Calculated properties

Crystal; Space group; Case; Method; Remark; Result
gaseous Mg(NEtMe)2; -; name: bis(ethylmethylamido)magnesium; G0W0@ωB97X-D3(BJ)//ωB97X-D3(BJ); not checked against measurements; "binding energy of occupied level 14, counted from the highest, with levels of like energy grouped 24.0 eV; binding energy of occupied level 15, counted from the highest, with levels of like energy grouped 26.7 eV"
pre-reactive complex of the abstraction Ti(CH₃)Cl₃ + NH₂ → Ti(CH₂)Cl₃ + NH₃ in the gas phase; -; spin-1/2 state; ωB97M-V//ωB97X-D3(BJ); not checked against measurements; relative enthalpy ΔH at 298 K (isolated reactants taken as zero) -56.0 kJ/mol
AlCl₂F adspecies on the Al termination of Ni₂Al₃(101̄1); -; -; detailed balance with unit sticking on RPBE//rev-vdW-DF2; the same calculation in rev-vdW-DF2 missed its lab check on binding energies; "desorption rate constant at 200 °C, log10(k/s⁻¹) -2.7; desorption rate constant at 300 °C, log10(k/s⁻¹) 0.7; desorption rate constant at 400 °C, log10(k/s⁻¹) 3.0"
zinc(II) oxide; -; Al_Zn-Li_Zn complex, charge 0, Cs symmetry, local vibrational mode: the highest of 10, mainly a stretch of O-Al; r²SCAN; its lab check passed, but had no case like this; harmonic wavenumber shift Δν for ¹⁸O-for-¹⁶O substitution at one oxygen atom 1.76 Å from the defect's aluminum -21.6 cm^-1
H(ads) on tetragonal MoSi₂(112) with Si termination and 7.3 O(ads) per nm² already present; -; surface cell area 1.24 nm²; optB88-vdW//rev-vdW-DF2; "the same calculation in rev-vdW-DF2 missed its lab check on clean surfaces; the surface itself rearranges; the layer rearranges into a lower form than its reference; may include a further rebuilding of the surface"; "formation energy referenced to gas-phase H₂ 0.12 eV; E_ads − E_ads(clean surface), positive if weaker 0.66 eV"
gaseous Mo(iPrCp); -; name: (isopropylcyclopentadienyl)molybdenum; binary-encounter-Bethe (BEB) theory on G0W0 levels//ωB97X-D3(BJ); not checked against measurements; "8 eV total electron ionisation (EI) cross-section 0.794 Å²; 10 eV total electron ionisation (EI) cross-section 2.43 Å²; 12 eV total electron ionisation (EI) cross-section 4.22 Å²; 15 eV total electron ionisation (EI) cross-section 7.79 Å²; 20 eV total electron ionisation (EI) cross-section 13.9 Å²; 30 eV total electron ionisation (EI) cross-section 22.2 Å²"
cubic Mo₃Al; Pm3̄n, no. 223; Cr₃Si prototype, [111] tensile loading, all other stresses zero; RPBE; not checked against measurements; engineering strain corresponding to the ideal tensile strength 21.3 %
H-Ge(111) surface with each top Ge atom singly terminated; -; "etch step (*Ge)2GeBr2 + HBr(g) → (*Ge)GeBr3 + *GeH (HBr breaking the Ge-Ge back bond; once the site has reacted with 1 HBr), 1.25 nm² surface cell"; rev-vdW-DF2//r²SCAN+rVV10; not checked against measurements; "ΔE_ads prior to reaction (< 0 when bound) -0.28 eV; reaction energy ΔE_r (product relative to isolated reactants) -0.16 eV"
monoclinic zirconium dioxide; P2₁/c, no. 14; Ta_Zr-V_O complex, lowest-energy configuration for each charge state; DD-r²SCAN; "the supercell may bias an open shell's anisotropy; not checked against measurements"; "dE_f/dε for biaxial strain in the (001) plane, tension positive, q = 0 50 meV/%; ∂E_form/∂ε for [100] uniaxial loading with free lateral relaxation, tensile strain positive, charge 0 21 meV/%"
the gas-phase addition Mo((CH3)3CN)2Cl2 + N2H4 → Mo((CH3)3CNH)((CH3)3CN)(NH2NH)Cl2; -; -; ωB97X-D3(BJ); -; "reaction entropy change ΔS at 298 K and a pressure of 1 bar -195.5 J/(mol K); ΔZPVE from reactants to products 11.4 kJ/mol"
Ge dangling bond (backed by three O) with P in place of the Ge near the interface of GeO2 on Ge(001); -; at a depth of 3.6 Å in amorphous GeO₂ from interface 2; r²SCAN; "one site in one model; a nearby site is lower; a lower state of another sort isn't counted; not checked against measurements"; passivation reaction energy (negative if exothermic) exchanging atoms with black P and Ge (Fermi level at mid-gap of Ge) -1.47 eV
reaction Hf(N(CH3)2)2(NH2)(Cp)* → Hf(N(CH3)2)2(Cp)* + NH2* on Hf/N-terminated HfN(100); -; -; rev-vdW-DF2; this method puts whole depositions too far uphill; energy of reaction with all species adsorbed separately 0.23 eV
bare RuO2(110); -; ordered monolayer of the alcohol C8H18O (R-OH → RO* + H*, R = octyl, H* on a surface anion), 3.4 molecules per nm², 2 per cell; rev-vdW-DF2; "this kind of calculation missed its lab check; r2SCAN+rVV10's magnetism here may be an artefact; such changes were mostly too negative; without spin, though the layer may be magnetic"; ΔWF upon coating -0.66 eV
initially unpassivated, dimerized silicon (100) in the buckled p(2×2) structure, after taking up 6.8 HCl per nm² by adsorption; -; reaction HCl(g) → HCl(surface, split or whole), 1.18 nm² surface cell; rev-vdW-DF2//r²SCAN+rVV10; "r2SCAN+rVV10 missed its lab check on metals; a rebuilt layer, which a real surface needn't reach"; avg. reaction energy, initial coverage 5.1 nm⁻², final coverage as stated -0.83 eV
A-type lanthana; -; N_O-N_O complex, charge +2, spin 1, on the O site with 6 La at a mean 2.73 Å and the O site with 4 La at a mean 2.39 Å, about Cs symmetry, nucleus: La with 6 O at 2.31 to 2.86 Å and 1 N at 2.70 Å, 2.7 Å from the atom with the most spin, mean of 2 alike; PBEsol on HSE06 geometries; the isotropic part lacks core polarization; "¹³⁹La Fermi contact hyperfine coupling 34.4 MHz; anisotropic HF constant b of ¹³⁹La (defined by A∥ = a + 2b) 7.55 MHz"
(111) face of bare gold; -; ordered monolayer of the sulfonic acid C18H38O3S (R-SO3H → RSO3* + ½ H2, R = octadecyl), coverage 4.58 molecules nm⁻², 1 per surface cell; BEEF-vdW on rev-vdW-DF2 geometries; "not checked against measurements; without the herringbone reconstruction"; "per-molecule reaction energy ΔE_r (from the uncoated surface and gaseous reactant, ΔE_r < 0 favorable) -0.90 eV; work function Φ of the uncoated substrate 5.33 eV"